DFT results

Formula; Symmetry; Case; Functional; Result
cubic perovskite NbBaO₃; Pm3̄m, #221; Cs_Ba, 1 in 8; optB88-vdW; density of states N(E) averaged over approximately EF ± 0.4 eV 0.269 states/eV per atom
Sc2ZrGa9; P4/mmm; neutral B interstitial, 48-atom cell; DFT-r2SCAN; density of states N(E) averaged over approximately EF ± 0.4 eV 0.340 states/eV per atom
Sn₃Ge₄; P1̄, #2; V_Sn⁰ (site 3 of 3), 28-atom cell; r2SCAN+SOC; density of states N(E) averaged over approximately EF ± 0.4 eV 0.227 states/eV per atom
Sc3Pd2In3; P-62m; -; r2SCAN+rVV10; density of states N(E) averaged over approximately EF ± 0.4 eV 0.544 states/eV per atom
NbCs₂ClI₅; I4mm, #107; -; WC; density of states N(E) averaged over approximately EF ± 0.4 eV 0.796 states/eV per atom
TiMo2RuN4; P-3m1; F substituting for N (next to 3 Mo and 3 Ru), 1 in 16; r2SCAN+rVV10; density of states N(E) averaged over approximately EF ± 0.4 eV 0.518 states/eV per atom
PtTi₁₀Sb₅; I422, #97; V_Ti⁰ (15-fold site), 32-atom cell; DFT-r2SCAN; density of states N(E) averaged over approximately EF ± 0.4 eV 0.895 states/eV per atom
ZrNi2Si2; I4/mmm; -; optPBE-vdW; density of states N(E) averaged over approximately EF ± 0.4 eV 0.607 states/eV per atom
TaW3S3Se5; P1; Re substituting for W (next to 1 S and 5 Se), 1 in 6; DFT (LDA); density of states N(E) averaged over approximately EF ± 0.4 eV 0.304 states/eV per atom
Ni₁₁CoFe₄; P4/mmm, #123; Pd_Ni (site 1 of 4), 9.09% Pd; DFT-r2SCAN; "density of states N(E) averaged over approximately EF ± 0.4 eV 0.591 states/eV per atom; spin polarization ratio near the Fermi energy -51.64 %; total spin moment ms of the cell 21.91 Bohr magnetons; maximum site-projected spin moment 3.276 Bohr magnetons"
CoHfGe; P4/nmm, #129; Ga_Ge, 1 in 8; SCAN; density of states N(E) averaged over approximately EF ± 0.4 eV 0.595 states/eV per atom
Ni₇CoSi₂Ge₂; Pm, #6; Al_Si (next to 10 Ni), 1 in 4; DFT-HSE06; density of states N(E) averaged over approximately EF ± 0.4 eV 0.249 states/eV per atom